Calculations on the gas-phase dissociative ionization e⁻ + RuO4 → RuO3⁺ + O + 2 e⁻ with PBE0-D3(BJ)//ωB97X-D3(BJ) (remark: not checked against measurements; the double hybrid and the other functionals disagree) yield an Eth (thermochemical, 0 K) of 14.63 eV. With B2GP-PLYP-D3(BJ)//ωB97X-D3(BJ), we obtain for the gas-phase dissociative electron attachment e⁻ + C6F12O → (CF3)2CFCO⁻ (as loosely held pieces) + C2F5 (parent molecule: perfluoro(2-methyl-3-pentanone)) (remark: not checked against measurements) an Eth (thermochemical, 0 K) of 0.65 eV. With r2SCAN-D4//ωB97X-D3(BJ), we obtain for the gas-phase dissociative electron attachment e⁻ + TaFCl → TaCl + F⁻ (remark: not checked against measurements; includes a large, rough spin-orbit shift; a ground state's spin is unsure) an Eth (thermochemical, 0 K) of 3.70 eV. With ωB97M-V//ωB97X-D3(BJ), we obtain for the gas-phase reaction e + GeS → Ge⁺ + S + 2e (remark: not checked against measurements) an Eth (thermochemical, 0 K) of 13.23 eV. With r2SCAN-D4//ωB97X-D3(BJ), we obtain for the gas-phase dissociative electron attachment e⁻ + TeF6 → TeF5⁻ + F (remark: not checked against measurements) an Eth (thermochemical, 0 K) of -0.87 eV. With PBE0-D3(BJ)//ωB97X-D3(BJ), we obtain for the gas-phase dissociative electron attachment e⁻ + Ti(OiPr)2 → Ti(OiPr)⁻ + OiPr (remark: not checked against measurements) an Eth (thermochemical, 0 K) of 4.23 eV. Calculations on the NH₂⁻ + GeF fragmentation channel in DEA to gaseous GeF(NH₂) with CCSD(T)//ωB97X-D3(BJ) (remark: not checked against measurements) yield an Eth (thermochemical, 0 K) of 3.18 eV. Calculations on the gas-phase ion-pair formation e⁻ + FeCl → Fe⁺ + Cl⁻ + e⁻ with B2GP-PLYP-D3(BJ)//ωB97X-D3(BJ) (remark: not checked against measurements; a ground state's spin is unsure) yield an Eth (thermochemical, 0 K) of 7.68 eV. With ωB97M-V//ωB97X-D3(BJ), we obtain for the gas-phase dissociative electron attachment e⁻ + CHF2CF2 → C2F4⁻ + H (parent molecule: 1,1,2,2-tetrafluoroethyl radical) (remark: not checked against measurements) an Eth (thermochemical, 0 K) of 2.10 eV. Calculations on non-resonant production of the fragment ion pair Ga⁺ + SH⁻ by electron impact on gaseous Ga(SH) with PBE0-D3(BJ)//ωB97X-D3(BJ) (remark: not checked against measurements) yield an Eth (thermochemical, 0 K) of 7.39 eV. Calculations on the gas-phase dissociative electron attachment e⁻ + ScCl2(OMe) → ScCl2⁻ + OCH3 with B2GP-PLYP-D3(BJ)//ωB97X-D3(BJ) (remark: not checked against measurements) yield an Eth (thermochemical, 0 K) of 3.68 eV. Calculations on the loss of F⁻ from NiF₂ on gas-phase electron attachment to leave neutral NiF with PBE0-D3(BJ)//ωB97X-D3(BJ) (remark: not checked against measurements) yield an Eth (thermochemical, 0 K) of 1.87 eV. With r2SCAN-D4//ωB97X-D3(BJ), we obtain for the gas-phase dissociative ionization e⁻ + GeCl2(thf) → GeCl2⁺ + THF + 2 e⁻ (thf: tetrahydrofuran) (remark: not checked against measurements) an Eth (thermochemical, 0 K) of 10.81 eV. Calculations on the gas-phase ion-pair formation e⁻ + AlH(vinyl) → Al(vinyl)⁺ + H⁻ + e⁻ with B2GP-PLYP-D3(BJ)//ωB97X-D3(BJ) (remark: not checked against measurements) yield an Eth (thermochemical, 0 K) of 9.16 eV. With CCSD(T)//ωB97X-D3(BJ), we obtain for dissociative ionization of gas-phase TeF₃ by electron impact to give TeF₂⁺ + F + 2e⁻ (remark: not checked against measurements) an Eth (thermochemical, 0 K) of 12.46 eV. Calculations on the gas-phase dissociative electron attachment e⁻ + SiMe(OEt) → Si(OEt) + CH3⁻ with CCSD(T)//ωB97X-D3(BJ) (remark: not checked against measurements) yield an Eth (thermochemical, 0 K) of 3.08 eV. With B2GP-PLYP-D3(BJ)//ωB97X-D3(BJ), we obtain for gas-phase negative ion formation via e⁻ + MoF₃Cl₂ → MoF₃Cl⁻ + Cl (remark: not checked against measurements) an Eth (thermochemical, 0 K) of 0.08 eV. Calculations on the gas-phase dissociative ionization e⁻ + SeH(SMe) → Se(SMe) + H⁺ + 2 e⁻ with PBE0-D3(BJ)//ωB97X-D3(BJ) (remark: not checked against measurements) yield an Eth (thermochemical, 0 K) of 16.29 eV. Calculations on the gas-phase dissociative electron attachment e⁻ + SiMeBr2 → SiMeBr⁻ + Br with r2SCAN-D4//ωB97X-D3(BJ) (remark: not checked against measurements) yield an Eth (thermochemical, 0 K) of 1.84 eV. With r2SCAN-D4//ωB97X-D3(BJ), we obtain for the GaCl₂⁻ + NH₃ channel of dissociative attachment to GaCl₂(NH₃) in the gas phase (remark: not checked against measurements) an Eth (thermochemical, 0 K) of -1.97 eV. With B2GP-PLYP-D3(BJ)//ωB97X-D3(BJ), we obtain for the OH⁻ + RuCl fragmentation channel in DEA to gaseous RuCl(OH) (remark: not checked against measurements) an Eth (thermochemical, 0 K) of 2.04 eV. With CCSD(T)//ωB97X-D3(BJ), we obtain for the gas-phase dissociative ionization e⁻ + CHClI2 → CHClI + I⁺ + 2 e⁻ an Eth (thermochemical, 0 K) of 12.12 eV. With r2SCAN-D4//ωB97X-D3(BJ), we obtain for the gas-phase ion-pair formation e⁻ + SnMe3I → SnMe3⁺ + I⁻ + e⁻ (remark: not checked against measurements) an Eth (thermochemical, 0 K) of 6.40 eV. Calculations on the gas-phase dissociative ionization e⁻ + Nb(NtBu)F2 → Nb(NtBu)F + F⁺ + 2 e⁻ with ωB97M-V//ωB97X-D3(BJ) (remark: not checked against measurements) yield an Eth (thermochemical, 0 K) of 23.88 eV. With B2GP-PLYP-D3(BJ)//ωB97X-D3(BJ), we obtain for the gas-phase dissociative ionization e⁻ + InMe2I → InMe2⁺ + I + 2 e⁻ (remark: not checked against measurements) an Eth (thermochemical, 0 K) of 9.02 eV. With r2SCAN-D4//ωB97X-D3(BJ), we obtain for the SiH₃⁻ + Si(SiH₃)₃ fragmentation channel in DEA to gaseous Si₅H₁₂ (remark: not checked against measurements) an Eth (thermochemical, 0 K) of 1.63 eV. Calculations on gas-phase negative ion formation via e⁻ + MoH₂F₄ → MoH₂F₃⁻ + F with PBE0-D3(BJ)//ωB97X-D3(BJ) (remark: not checked against measurements) yield an Eth (thermochemical, 0 K) of 1.47 eV. Calculations on the gas-phase dissociative ionization e⁻ + (SiF3)2O → SiF3OSiF2⁺ (rearranged) + F + 2 e⁻ (parent molecule: hexafluorodisiloxane) with B2GP-PLYP-D3(BJ)//ωB97X-D3(BJ) (remark: not checked against measurements) yield an Eth (thermochemical, 0 K) of 15.35 eV. Calculations on dissociative ionization of gas-phase AlHF₂ by electron impact to give AlF₂⁺ + H + 2e⁻ with CCSD(T)//ωB97X-D3(BJ) (remark: not checked against measurements) yield an Eth (thermochemical, 0 K) of 12.30 eV. Calculations on electron-impact ion-pair formation from gas-phase AlBrI₂ giving AlBrI⁺ and I⁻ with B2GP-PLYP-D3(BJ)//ωB97X-D3(BJ) (remark: not checked against measurements) yield an Eth (thermochemical, 0 K) of 7.74 eV. Calculations on dissociative ionization of gas-phase SbCl₂Br by electron impact to give SbClBr⁺ + Cl + 2e⁻ with B2GP-PLYP-D3(BJ)//ωB97X-D3(BJ) (remark: not checked against measurements) yield an Eth (thermochemical, 0 K) of 11.44 eV. Calculations on gas-phase negative ion formation via e⁻ + ReO₂F → ReOF⁻ + O with r2SCAN-D4//ωB97X-D3(BJ) (remark: not checked against measurements) yield an Eth (thermochemical, 0 K) of 5.07 eV.